{"formula": "olivine-type NaHoGeO4(301) surface", "xc": "r2SCAN", "surface energy σ [J/m^2]": 1.21}
{"formula": "V6FeNi(211) surface", "sg": "Pm-3", "xc": "r2SCAN", "surface energy σ [J/m^2]": 2.89}
{"formula": "Sr3Mg2In9(103) surface", "sg": "Immm", "xc": "r2SCAN", "surface energy σ [J/m^2]": 0.66}
{"formula": "A-site-ordered perovskite CaCu3Mn4O12(503) surface", "xc": "r2SCAN", "remark": "may be polar", "surface energy σ [J/m^2]": 1.57}
{"formula": "Ta5C4", "sg": "I4/m", "case": "(001) surface", "xc": "r2SCAN", "surface energy σ [J/m^2]": 1.95}
{"formula": "YUPd6(113) surface", "sg": "P4/mmm", "xc": "r2SCAN", "surface energy σ [J/m^2]": 1.63}
{"formula": "Ti5Si2Sb", "sg": "I4/mcm", "case": "(105) surface", "xc": "r2SCAN", "surface energy σ [J/m^2]": 1.94}
{"formula": "Nd3Ag4Sn4(121) surface", "sg": "Immm", "xc": "r2SCAN", "surface energy σ [J/m^2]": 0.95}